First-principles data

Formula	Symmetry	System	Theory	Density of states within about 0.4 eV of the Fermi energy [states/eV per atom]
Ti3CN2	P-3m1, #164	neutral N_i center, 24-atom cell	GGA-PBE	0.334
Au7Ag	Fm-3m, #225	Pd_Au center (next to 2 Ag and 10 Au), 1 in 28	GGA-PBE	0.290